First-principles data

BaPaPO2 in P4mm by r²SCAN -> electron density of states mass 9.0 m_e, effective density of conduction states at 300 K 6.8e+20 per cm³, distance to the next conduction band 0.01 eV, hole mass 0.76 m_e, hole density of states mass 1.5 m_e, effective density of valence states at 300 K 4.4e+19 per cm³
MgMn2Fe2(PO4)4 in Pm by r²SCAN+U -> electron density of states mass 3.1 m_e, effective density of conduction states at 300 K 1.3e+20 per cm³, distance to the next conduction band of its spin 0.44 eV, hole mass 7.9 m_e, hole density of states mass 8.3 m_e, effective density of valence states at 300 K 6e+20 per cm³
CsSbBr6 in C2/m by r²SCAN+rVV10 -> electron density of states mass 0.51 m_e, effective density of conduction states at 300 K 9.1e+18 per cm³, distance to the next conduction band 3.77 eV, hole mass 2.3 m_e, hole density of states mass 5.7 m_e, effective density of valence states at 300 K 3.5e+20 per cm³
ScWN3 in P21/m by r²SCAN -> electron density of states mass 0.61 m_e, effective density of conduction states at 300 K 1.2e+19 per cm³, distance to the next conduction band 0.57 eV, hole mass 0.77 m_e, hole density of states mass 1.2 m_e, effective density of valence states at 300 K 3.2e+19 per cm³
CuInF5 in C2/c by r²SCAN -> electron density of states mass 9.6 m_e, effective density of conduction states at 300 K 7.5e+20 per cm³, distance to the next conduction band of its spin 0.00 eV, hole mass 5.2 m_e, hole density of states mass 13 m_e, effective density of valence states at 300 K 1.2e+21 per cm³
DyCu3S3 in R-3 by r²SCAN -> electron density of states mass 2.0 m_e, effective density of conduction states at 300 K 6.9e+19 per cm³, distance to the next conduction band 0.27 eV, hole mass 0.66 m_e, hole density of states mass 1.2 m_e, effective density of valence states at 300 K 3.4e+19 per cm³
KPaWO6 in Imma by r²SCAN -> electron density of states mass 2.5 m_e, effective density of conduction states at 300 K 9.8e+19 per cm³, distance to the next conduction band 0.04 eV, hole mass 2.8 m_e, hole density of states mass 3.0 m_e, effective density of valence states at 300 K 1.3e+20 per cm³
TlAgNpCl6 in P-31c by r²SCAN+rVV10 -> electron density of states mass 16 m_e, effective density of conduction states at 300 K 1.6e+21 per cm³, distance to the next conduction band of its spin 0.00 eV, distance to the conduction bottom of the other spin 0.51 eV, hole mass 2.9 m_e, hole density of states mass 2.3 m_e
C3H8N2O in P21/c by r²SCAN+rVV10 -> electron density of states mass 2.3 m_e, effective density of conduction states at 300 K 8.7e+19 per cm³, distance to the next conduction band 0.54 eV, hole mass 15 m_e, hole density of states mass 21 m_e, effective density of valence states at 300 K 2.4e+21 per cm³
TaVO4 in I41md by r²SCAN+U -> electron density of states mass 3.9 m_e, effective density of conduction states at 300 K 1.9e+20 per cm³, distance to the next conduction band of its spin 0.11 eV, distance to the conduction bottom of the other spin 0.73 eV, hole mass 5.1 m_e, hole density of states mass 8.4 m_e
RaCa2As2 in P-3m1 by r²SCAN+rVV10 -> electron density of states mass 1.3 m_e, effective density of conduction states at 300 K 3.9e+19 per cm³, distance to the next conduction band 1.35 eV, hole mass 2.2 m_e, hole density of states mass 9.9 m_e, effective density of valence states at 300 K 7.8e+20 per cm³
Sr2AgUS5 in Cmc21 by r²SCAN+rVV10 -> electron density of states mass 7.5 m_e, effective density of conduction states at 300 K 5.2e+20 per cm³, distance to the next conduction band of its spin 0.00 eV, hole mass 2.5 m_e, hole density of states mass 4.8 m_e, effective density of valence states at 300 K 2.6e+20 per cm³
ordered K0.5Na0.5InBr2 in P2/m by r²SCAN+rVV10 -> electron density of states mass 0.68 m_e, effective density of conduction states at 300 K 1.4e+19 per cm³, distance to the next conduction band 0.41 eV, hole mass 1.5 m_e, hole density of states mass 1.9 m_e, effective density of valence states at 300 K 6.6e+19 per cm³
LiNpCl6 in R-3 by r²SCAN+rVV10 -> electron density of states mass 14 m_e, effective density of conduction states at 300 K 1.3e+21 per cm³, distance to the next conduction band of its spin 0.00 eV, distance to the conduction bottom of the other spin 0.75 eV, hole mass 6.6 m_e, hole density of states mass 9.4 m_e
Mn2Fe3V(PO4)6 in R3 by r²SCAN+U -> electron density of states mass 17 m_e, effective density of conduction states at 300 K 1.7e+21 per cm³, distance to the next conduction band of its spin 0.15 eV, distance to the conduction bottom of the other spin 0.03 eV, hole mass 5.4 m_e, hole density of states mass 7.5 m_e
C13H9ClN2O4 in P-1 by r²SCAN+rVV10 -> electron density of states mass 9.0 m_e, effective density of conduction states at 300 K 6.8e+20 per cm³, distance to the next conduction band 0.04 eV, hole mass 24 m_e, hole density of states mass 11 m_e, effective density of valence states at 300 K 9.6e+20 per cm³
Rb2BaMgCl6 in P21/c by r²SCAN+rVV10 -> electron density of states mass 0.40 m_e, effective density of conduction states at 300 K 6.4e+18 per cm³, distance to the next conduction band 0.39 eV, hole mass 16 m_e, hole density of states mass 16 m_e, effective density of valence states at 300 K 1.6e+21 per cm³
Na4CuPd3O8 in C2/m by r²SCAN -> electron density of states mass 4.0 m_e, effective density of conduction states at 300 K 2e+20 per cm³, distance to the next conduction band of its spin 0.00 eV, hole mass 3.1 m_e, hole density of states mass 4.1 m_e, effective density of valence states at 300 K 2e+20 per cm³
Ba2AcPuO6 in P21/c by r²SCAN -> electron density of states mass 34 m_e, effective density of conduction states at 300 K 4.9e+21 per cm³, distance to the next conduction band of its spin 0.00 eV, hole mass 15 m_e, hole density of states mass 10 m_e, effective density of valence states at 300 K 7.9e+20 per cm³
CeAg2ZnF8 in P-1 by r²SCAN -> electron density of states mass 21 m_e, effective density of conduction states at 300 K 2.4e+21 per cm³, distance to the next conduction band 0.02 eV, hole mass 17 m_e, hole density of states mass 18 m_e, effective density of valence states at 300 K 2e+21 per cm³
CsHSO4 in P21/c by r²SCAN -> electron density of states mass 0.50 m_e, effective density of conduction states at 300 K 8.8e+18 per cm³, distance to the next conduction band 1.35 eV, hole mass 39 m_e, hole density of states mass 20 m_e, effective density of valence states at 300 K 2.3e+21 per cm³
PdSeO3 in Pnma by r²SCAN -> electron density of states mass 1.8 m_e, effective density of conduction states at 300 K 6e+19 per cm³, distance to the next conduction band 0.12 eV, hole mass 2.2 m_e, hole density of states mass 3.9 m_e, effective density of valence states at 300 K 1.9e+20 per cm³
ordered Cs0.5Na0.5VBr4 in R-3 by r²SCAN+U+rVV10 -> electron density of states mass 10 m_e, effective density of conduction states at 300 K 7.9e+20 per cm³, distance to the next conduction band of its spin 0.00 eV, distance to the conduction bottom of the other spin 0.91 eV, hole mass 9.2 m_e, hole density of states mass 9.9 m_e
C16H26Cl2CoN2O2 in P-1 by r²SCAN+rVV10 -> electron density of states mass 10 m_e, effective density of conduction states at 300 K 8.2e+20 per cm³, distance to the next conduction band of its spin 1.13 eV, distance to the conduction bottom of the other spin 1.64 eV, hole mass 6.2 m_e, hole density of states mass 3.4 m_e